Calculations on N/α-MoO3(010) (bare surface) (at an adsorbate coverage of 0.77 per square nanometre) with HSE06-D3//r2SCAN+rVV10 (remark: not checked against measurements; at best metastable, as a reacted form is lower in r2SCAN+rVV10; a bond of the surface opens) yield an adsorption energy, negative when adsorption is favourable of -2.16 eV and an adsorption energy using one-half the total energy of free N2 as the zero of 2.74 eV.
Calculations on the PH3/GaN(10-10) adsorption system with a bare substrate (intact molecule, surface coverage 1.01 nm^-2) with HSE06-D3//r2SCAN+rVV10 (remark: not checked against measurements) yield an adsorption energy, negative when adsorption is favourable of -1.12 eV.
With r2SCAN+rVV10, we obtain for SiCl2 on hydroxylated monoclinic HfO2(-111) with 2.3 terminal and 2.3 bridging OH per nm² (intact molecule, surface coverage 0.76 nm^-2) (remark: not checked against measurements; at best metastable, as a reacted form is lower in r2SCAN+rVV10) an adsorption energy, negative when adsorption is favourable of -1.73 eV.
With HSE06-D3//r2SCAN+rVV10, we obtain for WCl6 adsorbed on bare α-Al2O3(0001) (coverage 0.73 per nm², intact) (remark: not checked against measurements; at best metastable, as a reacted form is lower in r2SCAN+rVV10) an adsorption energy, negative when adsorption is favourable of -1.23 eV.
Calculations on SiH2Cl2 adsorbed on bare InP(110) (coverage 0.68 per nm², intact) with RPBE-D3//r2SCAN+rVV10 (remark: the same calculation in r2SCAN+rVV10 missed its lab check; at best metastable, as a reacted form is lower in r2SCAN+rVV10) yield an adsorption energy, negative when adsorption is favourable of -0.54 eV.
With r2SCAN+rVV10, we obtain for tBuNH2 adsorbed on bare CoSi2(111), ending in a Si-Co-Si trilayer (intact molecule, surface coverage 0.91 nm^-2) (remark: not checked against measurements) an adsorption energy, negative when adsorption is favourable of -1.48 eV.
With rev-vdW-DF2//r2SCAN+rVV10, we obtain for atomic F adsorbed on α-cristobalite SiO2(101) with 4.9 OCH3 per nm² (at an adsorbate coverage of 0.61 per square nanometre) (remark: not checked against measurements; distant slab atoms move, so it may depend on the cell's size; at best metastable, as a reacted form is lower in r2SCAN+rVV10) an adsorption energy, negative when adsorption is favourable of -1.65 eV and an adsorption energy using one-half the total energy of free F2 as the zero of -0.47 eV.
With r2SCAN+rVV10//rev-vdW-DF2, we obtain for C2H2 on N/Ti-terminated TiN(100) (remark: the same calculation in rev-vdW-DF2 missed its lab check) a surface binding energy of the adsorbate, Eb (negative if bound) of -0.87 eV and an energy of formation from CH4(g) and H2(g) of 4.04 eV.
Calculations on Ta(NMe2)5 adsorbed on Si(110), with one H on each top Si atom (coverage 0.80 per nm², intact) with rev-vdW-DF2//r2SCAN+rVV10 (remark: not checked against measurements) yield an adsorption energy, negative when adsorption is favourable of -0.66 eV.
Calculations on C6H6 on the (321) surface of molybdenum with optB88-vdW//rev-vdW-DF2 (remark: the same calculation in rev-vdW-DF2 missed its lab check) yield a surface binding energy of the adsorbate, Eb (negative if bound) of -2.26 eV and an energy of formation from CH4(g) and H2(g) of 4.01 eV.
With r2SCAN+rVV10, we obtain for SiH3 on hydroxylated anatase TiO2(001) with 4.7 terminal OH per nm² (intact molecule, surface coverage 0.78 nm^-2) (remark: not checked against measurements; a self-trapped state could be lower; the gap nearly closes, so it's sensitive to the cell and method; the real surface's reconstruction is left out; a bond of the surface opens) an adsorption energy, negative when adsorption is favourable of -2.61 eV.
With rev-vdW-DF2//r2SCAN+rVV10, we obtain for HfF4/m-WO3(001) (clean surface) (intact molecule, surface coverage 0.92 nm^-2) (remark: not checked against measurements; partly dissociated, with a bond stretched by over 18%) an adsorption energy, negative when adsorption is favourable of -1.35 eV.
With ωB97M-V//r2SCAN+rVV10, we obtain for thiophene adsorbed on amorphous Si2N2O with 1.7 NH2, 3.4 OH and 3.4 NH per nm² (intact molecule, surface coverage 0.85 nm^-2) (remark: not checked against measurements; one small patch, and a learned potential made the glass; the surface is metastable, as it has a lower form) an adsorption energy, negative when adsorption is favourable of -0.56 eV.
Calculations on BCl3 on F-terminated monoclinic ZrO2(-111), 18.0 F per nm² (intact molecule, surface coverage 0.75 nm^-2) with ωB97M-V//r2SCAN+rVV10 (remark: not checked against measurements; the surface is metastable, as it has a lower form; a bond of the surface opens) yield an adsorption energy, negative when adsorption is favourable of -0.50 eV.
With rev-vdW-DF2, we obtain for Al(CH2CHCH2)Cl2 adsorbed on Al/Ni-terminated NiAl(110) (remark: this method missed its lab check) a surface binding energy of the adsorbate, Eb (negative if bound) of -1.91 eV and a formation energy relative to Al(s), CH4(g), HCl(g) and H2(g) of -0.66 eV.
With RPBE-D3//r2SCAN+rVV10, we obtain for (benzene)(1,3-cyclohexadiene)ruthenium adsorbed on bare Cu2O(111) (coverage 0.81 per nm², intact) (remark: not checked against measurements; partly dissociated, with a bond stretched by over 18%) an adsorption energy, negative when adsorption is favourable of -1.98 eV.
With rev-vdW-DF2, we obtain for AlMe3 adsorbed on bare WC(0001), ending in W (intact molecule, surface coverage 1.14 nm^-2) (remark: the same calculation in r2SCAN+rVV10 missed its lab check; counts from the monomer, though the vapour can be largely dimers; at best metastable, as a reacted form is lower in r2SCAN+rVV10) an adsorption energy, negative when adsorption is favourable of -2.14 eV.
With rev-vdW-DF2, we obtain for Ru(acac)2(CO)2 adsorbed on Ru(0001) precovered with 1.9 acac per nm² (1.59 nm² cell, acac: acetylacetonate) (remark: this method missed its lab check on clean surfaces) a surface binding energy of the adsorbate, Eb (negative if bound) of -2.20 eV and a shift in adsorption energy vs. the clean surface (positive if weaker) of 0.68 eV.
Calculations on SiF4 on the Si-terminated tetragonal MoSi2(112) surface at an initial F coverage of 14.5 atoms/nm² (slab cell with a surface area of 1.24 nm²) with optB88-vdW//rev-vdW-DF2 (remark: the same calculation in rev-vdW-DF2 missed its lab check on clean surfaces; the surface itself rearranges; the layer rearranges into a lower form than its reference; the layer has a lower arrangement that the search missed; may include a further rebuilding of the surface) yield a surface binding energy of the adsorbate, Eb (negative if bound) of -0.46 eV and a shift in adsorption energy vs. the clean surface (positive if weaker) of -0.17 eV.
Calculations on Ti(OiPr)4 adsorbed on hydroxylated bixbyite Y2O3(111), with 3.1 bridging OH per nm² (intact molecule, surface coverage 0.52 nm^-2) with HSE06-D3//r2SCAN+rVV10 (remark: not checked against measurements) yield an adsorption energy, negative when adsorption is favourable of -3.43 eV.
Calculations on surface-bound Al(CH3CH(CH2)CH3)I2 on Al3Ti (110), Al-terminated with optB88-vdW//rev-vdW-DF2 (remark: the same calculation in rev-vdW-DF2 missed its lab check; an adsorbate has partly split; some starts fell apart, so it may be short-lived) yield a surface binding energy of the adsorbate, Eb (negative if bound) of -2.17 eV and a formation energy relative to Al(s), CH4(g), HI(g) and H2(g) of -1.79 eV.
Calculations on TiCpCl3 adsorbed on Si-terminated C49-TiSi2(021) (axes a < c < b) with optB88-vdW//rev-vdW-DF2 (remark: the same calculation in rev-vdW-DF2 missed its lab check) yield a surface binding energy of the adsorbate, Eb (negative if bound) of -0.54 eV and a formation energy relative to Ti(s), CH4(g), HCl(g) and H2(g) of 0.36 eV.
With r2SCAN+rVV10, we obtain for the WOCl4/RuAl(110) adsorption system with a bare substrate (intact molecule, surface coverage 1.00 nm^-2) (remark: this method missed its lab check; at best metastable, as a reacted form is lower in r2SCAN+rVV10) an adsorption energy, negative when adsorption is favourable of -3.54 eV.
With optB88-vdW//rev-vdW-DF2, we obtain for adsorbed CH3CH(CH3)CH3 on the Ru/Si-terminated (110) surface of CsCl-type RuSi (remark: the same calculation in rev-vdW-DF2 missed its lab check) a surface binding energy of the adsorbate, Eb (negative if bound) of -0.57 eV and an energy of formation from CH4(g) and H2(g) of 1.33 eV.